Calculated properties

r2SCAN+SOC run on ZnBaGe [P6_3/mmc], biaxially strained by +2.4% in the (0001) plane finished: electronic density of states near the Fermi level (within about 0.2 eV) = 0.129 states/eV per atom